| Formula | Symmetry | Theory | Incompressibility [GPa] | experiment |
|---|---|---|---|---|
| C6Si5Sn | P3m1 | PET-OMat-S (machine-learned potential) | 183 | - |
| AuCoLaTa | Amm2 | MACE-MPA-0 (machine-learned potential) | 86 | - |
| Ga2AlAsSb2 | P3m1 | GGA-PBEsol | 57 | - |
| C3GeSn4 | P-43m | r²SCAN | 103 | - |
| Sr2Zn4TlIn | R-3m | PET-OMAD-S (machine-learned potential) | 41 | - |
| R8 germanium | - | GFN1-xTB (tight binding) | 60 | Ge (4-coordinated, Fd-3m): bulk modulus = 75 GPa |
| La3Sn | Pm-3m | LDA | 51 | - |
| B2 MgSc | Pm-3m | GGA-PBEsol | 52 | - |
| Al2Ga2GeO8 | C2/m | MACE-MPA-0 (machine-learned potential) | 161 | - |
| SmRh2InBi | I4mm | PET-OMat-S (machine-learned potential) | 66 | - |
| BO4Sb | I-4 | LDA | 40 | - |
| InN2Y | P4/mmm | GGA-PBEsol | 163 | - |